| Compound | Space group | Functional | Result |
|---|---|---|---|
| tetragonal Fe5BeB2 (3 1 0) | I4/mcm | r2SCAN | surface energy 2.85 J/m2 |
| monoclinic Ga2Ti7O6 | C2/m | r2SCAN | net moment 0.00 μB/atom |